{"compound": "triclinic C20H20S2", "space_group": "P-1", "method": "HISS", "calculated smallest direct gap [eV]": 3.632}
{"compound": "monoclinic Ge1 I4", "space_group": "C2/c", "method": "HSE06+D3", "calculated smallest direct gap [eV]": 3.019}
{"compound": "rhombohedral Mg1 O6 Sn2 Sr1", "space_group": "R3", "system": "with the lattice vectors of MgCdSn2O6", "method": "vdW-DF-C09", "calculated smallest direct gap [eV]": 2.870}
{"compound": "monoclinic As5 S3 Sb1 Se6", "space_group": "Cm", "method": "HSE06+D3(BJ)", "calculated smallest direct gap [eV]": 1.047}
{"compound": "trigonal Cd2 Se1 Te1", "space_group": "P3m1", "system": "under +1.5% shear between [0001] and [11-20]", "method": "HSE06", "calculated smallest direct gap [eV]": 1.038, "energy relative to the unstrained cell [meV/atom]": 0.289, "shear stress [GPa]": 0.192}
{"compound": "orthorhombic Al1 Ga4 In1 N6", "space_group": "Cmmm", "system": "+1.6% [001] uniaxial strain, lateral dimensions fixed", "method": "evGW0@r2SCAN", "calculated smallest direct gap [eV]": 2.463}
{"compound": "trigonal Se2 Si1", "space_group": "P-3m1", "method": "revM11", "calculated smallest direct gap [eV]": 6.357}
{"compound": "pre-perovskite PbTiO3", "space_group": "I4/m", "system": "uniaxial strain ε = -3.6% along [001]", "method": "PBEsol", "calculated smallest direct gap [eV]": 2.438}
{"compound": "triclinic C14H12Cl6Si2", "space_group": "P-1", "system": "at 0.5 gigapascals", "method": "HSE06+D3", "calculated smallest direct gap [eV]": 5.206}
{"compound": "monoclinic C6H8Br2N2Ni", "space_group": "P2/c", "system": "with the lattice vectors of C6H8Cl2N2Ni", "method": "HSE06", "calculated smallest direct gap [eV]": 3.556, "hole mass (harmonic mean over directions) [m_e]": 3.170}
{"compound": "rhombohedral Mg1 Pb1 S1 Se1", "space_group": "R3m", "method": "HSE06@PBE", "calculated smallest direct gap [eV]": 1.684}
{"compound": "triclinic C6H5BrN2", "space_group": "P-1", "system": "at 1 gigapascals", "method": "HSE06+D3", "calculated smallest direct gap [eV]": 3.106}
{"compound": "trigonal Al1 In1 P1 Sb1", "space_group": "P3m1", "method": "QSGW", "calculated smallest direct gap [eV]": 1.066}
{"compound": "C6Br3I3", "space_group": "C2/c", "method": "HSE06+D3(BJ)", "calculated smallest direct gap [eV]": 2.318}
{"compound": "AlSiO3", "space_group": "P-31m", "system": "+0.5% biaxial strain in the (0001) plane", "method": "r2SCAN", "calculated smallest direct gap [eV]": 6.246}
{"compound": "monoclinic Na1 S4 Sn2 Y1", "space_group": "P2/m", "method": "M11", "calculated smallest direct gap [eV]": 5.501}